First-principles data

Crystal & Case & Functional & Remark & Lower limit of log10 of the uptake rate on Cu(111) over that on AlN (250 °C) & Lower limit of log10 of the uptake rate on Cu(111) over that on AlN (350 °C) & Upper limit of log10 of the uptake rate on Cu(111) over that on AlN (250 °C) & Upper limit of log10 of the uptake rate on Cu(111) over that on AlN (350 °C) \\
\hline
bare Cu(111) vs. AlN(0001), surface Al atoms ¾ NH$_{2}$-capped and ¼ NH$_{3}$-capped & initial uptake of HfCl4 after the inhibitor 3-hexyne (100 Pa; a full layer wherever it stays), at 10 Pa precursor & transition-state theory on r²SCAN+rVV10 (no better than guessing on published processes) & this method missed its lab check on sticking probabilities; first steps on ideal surfaces, not a film's selectivity; the limits are for a further step that takes 1 s or no time; this approach missed its lab check on selectivity; uptake on Cu(111) is rough & -10.5 & -11.1 & -0.1 & -0.1 \\